hydroxylated α-Al2O3(0001) termination with 15.3 μ-OH/nm², C atom (in C3H7Cl2Si; bonded to 3 H and C) of the adsorbed product of the step O-H* + Si(nPr)Cl3 → O-Si(nPr)Cl2* + HCl, at a coverage of 0.73/nm² | r2SCAN ΔSCF on r2SCAN+rVV10 geometries (remark: its lab check passed, but had no case like this; the product may have lower forms) | EB(C 1s) (adsorbate-free surface E_vac = 0, calibrated to one experimental line) 289.05 eV
amorphous InGaZnO4 with 6.9 OH per nm², reaction C3H9OSi* + H* → C3H10OSi at a full inhibitor layer of (dimethylamino)trimethylsilane (bound by SiMe3(NMe2) + H* → SiC3H9* + C2H7N; 3.4 per nm²), 1.16 nm² cell | transition-state theory on r2SCAN+rVV10 (remark: this method missed its lab check on layers' densities and losses; one patch of a glass that a learned potential made; the loss may only thin the layer; the saddle may be that of another motion; the slab has a lower form) | log10(r_net / s⁻¹) per site at 150 °C, competing reactions neglected -14.4 | log10(r_net / s⁻¹) per site at 250 °C, competing reactions neglected -8.1 | log10(r_net / s⁻¹) per site at 350 °C, competing reactions neglected -3.8 | log10(r_net / s⁻¹) per site at 450 °C, competing reactions neglected -0.7